Calculated properties

Compound & Symmetry & System & Method & Remark & Result \\
\hline
Sr3SSe2 & Immm & - & MACE-MPA-0+D3(BJ) (machine-learned potential) & - & energy of formation -2.20 eV per atom \\
Al3BN2P2 & P-4m2 & V_N^0 center, 64-site supercell, all Δμ = 0 relative to the elemental phases & r2SCAN+D3(BJ) & - & defect formation energy 5.61 eV \\
Ni6Cu4AlGa & C2/m & - & r²SCAN & doubtful: it includes the strain energy of another functional's geometry & energy of formation -0.19 eV per atom \\
W2RuSe4 & P-1 & Br_Se center (site 3 of 4), 1 of 16 replaced & optB88-vdW & - & calculated widest gap near the Fermi level 0.531 eV; calculated gap between filled and empty levels 0.000 eV \\
ZrSn3S4Se4 & C2/m & Te substituting for S (next to 2 Sn and 1 Zr), 1 in 8 & LDA & - & calculated gap between filled and empty levels 0.000 eV \\
LiZrMn2Se6 & P-3m1 & Li_Mn^0 center, 30-atom host supercell & PBEsol+DMFT & - & largest lasting moment of a d shell in the paramagnet 3.380 μB; largest instantaneous moment of a d shell 3.585 μB \\
ScPt2Si & Cmcm & (110)-oriented surface, 10.3 Å slab & mBEEF & doubtful: it includes the strain energy of another functional's geometry & surface energy 1.98 J/m² \\
foordite (tin niobate) & - & Zr_Nb center, dopant: Zr, 25% & r2SCAN+D3(BJ) & - & net spin moment of the cell 1 μB; largest spin moment on one atom 0.156 μB \\
Hf10Ga6C & P-31m & - & MS-B86bl & - & density of states within about 0.4 eV of the Fermi level 0.665 states/eV per atom \\
Ta2AuAl & P4/mmm & - & GGA-PBEsol & - & elastic Debye temperature 302.1 K \\
Heusler FeCo2Ge & Fm-3m & - & r²SCAN & doubtful: the average over energy may be far from the value at the Fermi level itself, and can even change the other way & density of states within about 0.4 eV of the Fermi level 0.232 states/eV per atom; spin polarisation near the Fermi level 30.38 % \\
CaZnAs & C2/m & (010)-oriented surface, 8.4 Å slab & TM & - & electron affinity 2.81 eV \\
TlCuZrSe3 & Cmcm & V_Se^0 center (4-fold site), 36-site supercell, all Δμ = 0 relative to the elemental phases & LDA & doubtful: it includes the strain energy of another functional's geometry & defect formation energy 3.01 eV \\
LuScO2 & R-3m & - & r²SCAN & - & lattice constant a 3.467 Å; lattice constant c 18.28 Å \\
ordered CrSeCl0.5I0.5 & Pmm2 & Br_I center, 1 of 4 replaced & LDA & doubtful: it includes the strain energy of another functional's geometry & substitution energy -0.45 eV \\
ferrous pyrophosphate (Fe2P2O7) & P2_1/c & (010)-oriented surface, 9.8 Å slab & GAM & - & largest spin moment on one atom 3.644 μB \\
TiTa2Nb5 & I4/mmm & V_Nb^0 center (next to 8 Nb), 32-atom host supercell & GGA-PBEsol & - & density of states within about 0.4 eV of the Fermi level 1.459 states/eV per atom \\
BeAg2I4 & I-42m & Br_I center, dopant: Br, 25% & LDA & - & calculated widest gap near the Fermi level 2.236 eV; calculated gap between filled and empty levels 2.236 eV \\
BaWFeP2 & I-4m2 & - & LDA & - & net moment 0.39 μB per atom \\
SrZnGa & Imm2 & V_Ga^0 center, 24-site supercell, all Δμ = 0 relative to the elemental phases & HSE & doubtful: it includes the strain energy of another functional's geometry & defect formation energy 1.59 eV \\
YSc3Ni4 & R-3m & neutral Sc-on-Ni antisite (11-fold site), 32-atom cell & HISS & - & density of states within about 0.4 eV of the Fermi level 0.519 states/eV per atom \\
Lu2S2Te & Immm & (010)-oriented surface, 7.8 Å slab & GGA-PBEsol & - & ionization potential 5.39 eV \\
zinc metagermanate (ZnGeO3) & Pnma & - & GGA-PBEsol & - & shear modulus (Hill average) 106.8 GPa; Young's modulus (Hill average) 275.4 GPa; Poisson's ratio (Hill average) 0.289; longitudinal speed of sound in a polycrystal 7.384 km/s; transverse speed of sound in a polycrystal 4.021 km/s; elastic Debye temperature 633.8 K \\
Ir8Rh2Co & C2/m & (001) surface, 11.6 Å film & r2SCAN-L & doubtful: the run may have ended in a false, metastable or unconverged electronic or spin state & work function 4.80 eV \\